First-principles data

At the r2SCAN+rVV10 level, monoclinic TlP2 (P2_1/c, #14) shows an energy above the convex hull of 7 meV/atom, a cohesive energy of the solid of 3.20 eV atom⁻¹, a calculated density of 5.82 g/cc and a formation energy with SOC of -0.022 eV atom⁻¹.
At the r2SCAN with HSE06 band edges level, Co on Mg's site in LaMg2NbN4 (Pmn21) shows a ZPL position for electron capture by a center of charge +1 of 2.23 eV, a relaxation energy for electron capture in charge state +1 of 0.52 eV, an average phonon energy for electron capture in charge state +1 of 70 meV, a lower limit on the Huang–Rhys factor for electron capture by a center of charge +1 of 7.4, a classical nonradiative multiphonon (NMP) barrier for electron capture in charge state +1 of 1.42 eV and an emission peak energy for radiative electron capture in charge state +1 of 1.72 eV.
At the hybrid DFT (HSE06) level, Li on Zn's site in Cd3ZnSe4 (P-43m) shows an E(+1/0) - E_VBM of 0.01 eV, an E_CBM - E(+1/0) of 1.69 eV, an E(0/−1) - E_VBM of 0.11 eV and an E_CBM - E(0/−1) of 1.59 eV.
At the r2SCAN on a learned potential's paths level, Li migration by the vacancy mechanism in LiTa3O8 (C2/c) (charge: 1, path: the easiest that leads in all three directions) shows a 3D migration barrier of 2.26 eV.
According to r2SCAN with HSE06 band edges, a Mg dopant on an Er site (MgEr) in rhombohedral KErO2 (R-3m, #166) (remark: 4f levels left out) has an E(0/−1) - E_VBM of 1.22 eV and an E_CBM - E(0/−1) of 4.42 eV.
According to hybrid DFT (HSE06), the (11-24) face of hexagonal KZnSb (P6_3/mmc, #194) (terminated by KZnSb over KZnSb, from the bulk band edges) has an electron affinity of 2.57 eV.
At the r2SCAN with HSE06 band edges level, H in an interstitial position (H(i)) in monoclinic Bi6ZnO7(PO4)2 (C2, #5) shows an E(+1/−1) - E_VBM of 3.25 eV and an E_CBM - E(+1/−1) of 0.81 eV.
According to DFT (r2SCAN), the (11-20) surface of DyPdIn (P-62m) (ending in In over 2 Dy and, on the other side, ending in 2 In over 3 Pd) has an average surface energy of 1.31 J/m² and a mean direction-averaged surface stress (tensile positive) of 1.0 N/m.
At the DFT (r2SCAN) level, the (110) face of alpha-KGdW (terminated by 3 O over W2O2) shows a tensile surface stress τ averaged over in-plane directions of 1.9 N/m.
According to DFT (r2SCAN), the (110) face of cubic Ba2ZrTaO6 (Fm-3m, #225) (terminated by a half layer of O over Ba2ZrTaO2) has a shift of the outer O atoms toward the vacuum, relative to the slab midplane of -0.25 Å.
At the DFT (r2SCAN) level, a neutral vacancy on the Ba sublattice (VBa) in tetragonal BaTa4O6 (P4/mmm, #123) (Ba-rich) shows an unrelaxed defect formation energy of 4.17 eV and a variation of the total magnetic moment of 0.0 μ_B.
At the DFT (r2SCAN) level, the (110) surface of ScZn12 (I4/mmm) (ending in 2 Zn over 2 Zn and 2 Zn and, on the other side, ending in 2 Zn over 2 Zn and ScZn2) shows an average surface energy of 1.29 J/m² and a mean direction-averaged surface stress (tensile positive) of 1.8 N/m.
According to r2SCAN+rVV10, the (10-17) face of rhombohedral GeAs2Se4 (R-3m, #166) (terminated by a half layer of GeAs2Se2 over Se) has a theoretical electronic band gap of the surface of 0.62 eV.
According to r2SCAN with HSE06 band edges, a F dopant on an O site (FO) in monoclinic Sr2MgTeO6 (C2/m, #12) (site 8j at 0.02 0.26 0.28, in the growth that favours it most) (remark: further charges may be stable) has a formation energy (charge +1, Fermi level at VBM) of -1.62 eV, a formation energy (charge 0, Fermi level at VBM) of 2.06 eV and a formation energy (charge -1, Fermi level at VBM) of 5.61 eV.
According to hybrid DFT (HSE06), the (100) face of orthorhombic InP4N7 (Pmn2_1, #31) (terminated by P over N, from the bulk band edges) has an ionization potential (IP) of 6.83 eV.
At the DFT (r2SCAN) level, the (112) face of tetragonal Ba2CuWO6 (I4/mmm, #139) (terminated by a half layer of O over O and Ba2CuWO2) shows a shift of the outer O atoms toward the vacuum, relative to the slab midplane of -0.12 Å.
According to r2SCAN+rVV10, monoclinic NiCoMnSe3 (P2_1/m, #11) has a Co–Se nearest-neighbor distance of 2.33 Å, a Ni–Se nearest-neighbor distance of 2.34 Å and a Mn–Se nearest-neighbor distance of 2.46 Å.
At the r2SCAN+rVV10 with HSE06 band edges level, H in an interstitial position (H(i)) in orthorhombic inverse perovskite Sr3SiO (in the growth that favours it most) (remark: further charges may be stable) shows a formation energy (charge +1, Fermi level at VBM) of 0.51 eV and a formation energy (charge -1, Fermi level at VBM) of 1.62 eV.
At the DFT (r2SCAN) level, the (112) face of tetragonal Hf2ON2 (I4/mmm, #139) (terminated by Hf over ON2) shows a shift of the outer Hf atoms toward the vacuum, relative to the slab midplane of -0.22 Å.
At the DFT (r2SCAN) level, tetragonal Sr4PdTl3 (P4/mmm, #123) shows a cell volume per atom of 31.6 Å³/atom.
According to DFT (r2SCAN), the (101) face of orthorhombic Ba2Cu3O5 (Immm, #71) (terminated by Ba over O) has a work function of 3.26 eV.
According to DFT (r2SCAN), the (112) surface of MgCrO4 (Cmcm) (ending in O over O, from the bulk band edges) has an ionization potential (IP) of 8.41 eV.
According to r2SCAN with HSE06 band edges, a vacancy on the Al sublattice (VAl) in monoclinic GaAl2N3 (Cc, #9) (site 4a at 0 0.25 0.5) has an E(−2/−3) - E_VBM of 3.39 eV and an E_CBM - E(−2/−3) of 1.18 eV.
At the DFT (r2SCAN) level, monoclinic SrCeI4 (C2/c, #15) shows a Ce spin moment magnitude (with SOC) of 1.41 μ_B.
At the r2SCAN+rVV10 with HSE06 band edges level, interstitial In in In2AlSb3 (I-4m2) shows an E(+1/0) - E_VBM of 0.93 eV and an E_CBM - E(+1/0) of 0.00 eV.
According to DFT (r2SCAN), the (001) face of tetragonal SrRh2As2 (I4/mmm, #139) (terminated by a half layer of Sr over As) has a shift of the outer Sr atoms toward the vacuum, relative to the slab midplane of -0.52 Å.
According to DFT (r2SCAN), the (110) face of orthorhombic SrAlO(BO3) (Pccn, #56) (terminated by O over O) has an occupied surface-state energy relative to the VBM of 0.49 eV and a tensile surface stress τ averaged over in-plane directions of 0.3 N/m.
According to hybrid DFT (HSE06), Cl on O's site in Pr2(HPO3)3·H2O (P21/c) (site 4e at 0.34 0.12 0.8) (remark: 4f levels left out) has an E(+1/−1) - E_VBM of 4.81 eV and an E_CBM - E(+1/−1) of 2.62 eV.
According to r2SCAN+rVV10, a random substitutional alloy of Ge0.133Pb0.867Se (Fm-3m, #225) has a cell volume per atom of 28.4 Å³/atom.
According to r2SCAN with HSE06 band edges, a vacancy on the Ge sublattice (VGe) in orthorhombic Cd2GeP4 (Pnma, #62) (remark: further charges may be stable) has a ZPL position for electron capture by a center of charge +2 of 0.92 eV, a relaxation energy for electron capture in charge state +2 of 0.53 eV, an average phonon energy for electron capture in charge state +2 of 11 meV, a lower limit on the Huang–Rhys factor for electron capture by a center of charge +2 of 50.1 and a classical nonradiative multiphonon (NMP) barrier for electron capture in charge state +2 of 0.07 eV.
At the DFT (r2SCAN) level, the (111) face of cubic neodymium monophosphide (Fm-3m, #225) (terminated by a half layer of P over Nd) shows a tensile surface stress τ averaged over in-plane directions of -0.8 N/m.
According to DFT (r2SCAN), the (001) face of β-calcium pentafluoroaluminate (terminated by F over F and Al) has an occupied surface-state energy relative to the VBM of 0.23 eV, a depth of empty surface states below the conduction band minimum of 0.31 eV and a tensile surface stress τ averaged over in-plane directions of 0.7 N/m.